DFT results

Ca3PbSe4 (I4/mmm) was studied in PET-OMat-S (machine-learned potential), where its incompressibility equals 49 GPa. AgHfZr (P4/nmm) was studied in r2SCAN, where its incompressibility equals 115 GPa. Within MACE-MPA-0 (machine-learned potential), SrIn6Zn4 (P-6m2) is found to have an incompressibility of 38 GPa. Within PET-OMat-S (machine-learned potential), Zr4Al (I4/mmm) is found to have an incompressibility of 90 GPa.